A Mo-for-Hf substitution (MoHf) in m-HfO2 (charge -1, spin 3/2, about C1 symmetry, nucleus: Hf with 7 O at 2.05 to 2.24 Å, 3.16 Å from the atom with the most spin) was studied in DFT-HSE06 (remark: hardly checked against measurements for such a metal; the isotropic part lacks core polarization), where its isotropic ¹⁷⁷Hf hyperfine coupling a equals 7.57 MHz and its axial ¹⁷⁷Hf hyperfine coupling b (A∥ = a + 2b) equals -0.17 MHz.